1. FeC6O2N6H8 in C2/m: r2SCAN+rVV10 nearest neighbours (O–H) 0.98 Å, nearest neighbours (C–H) 1.09 Å, nearest neighbours (C–N) 1.17 Å, nearest neighbours (Fe–O) 2.08 Å
2. Sr₂Pt₄CuP₃ in P4̄m2: r2SCAN meta-GGA interband ε2 (3 eV) 9.8, interband ε2 (5 eV) 5.7
3. Sr₃Ni₂O₆ in I4/mmm: r2SCAN+U shear modulus 61.6 GPa, Young's modulus 157 GPa, Poisson ratio 0.27, density 5.43 g/cm³, hydrostatic bulk modulus 114 GPa, universal anisotropy index 0.11
4. Nb₂Se₃ in C2/m: r2SCAN+rVV10 absorption of a small sphere in water (400 to 700 nm) 11 μm²/μm³, absorption of a small sphere in water (700 to 1350 nm) 4.9 μm²/μm³
5. Ti₂FeCo in P4/mmm: r2SCAN meta-GGA field gradient Vzz (Co) 1.13 ×10²¹ V/m², field gradient's asymmetry (Co) 0.00, quadrupole coupling size (Co) 11.4 MHz, highest NQR line (Co) 2.45 MHz
6. ordered BaSe₀.₂S₀.₈ in Immm: r2SCAN+rVV10 shear modulus 25.9 GPa, Young's modulus 65.3 GPa, Poisson ratio 0.26, density 4.45 g/cm³, hydrostatic bulk modulus 45.3 GPa, universal anisotropy index 0.99
7. YRh₆Ga₅ in Cmmm: r2SCAN meta-GGA interband ε2 (3 eV) 15, interband ε2 (5 eV) 8.9
8. BaGa₄Te₇ in Pmn2₁: r2SCAN+rVV10 energy of formation -0.7 eV per atom